monoclinic K$_2$Se$_2$O$_7$ (C2/c) / r2SCAN+rVV10 / mean atomic volume 15.9 A^3/atom
(001) orthorhombic MoZrGe surface (Pnma) / r²SCAN / work function Φ 4.15 eV
orthorhombic W$_3$Ta (Immm) / r²SCAN / E$_{form}$ -0.09 eV atom⁻¹
Y9Ga5S21 (R3), (10-11) surface / r²SCAN / surface energy γ 0.73 J/m^2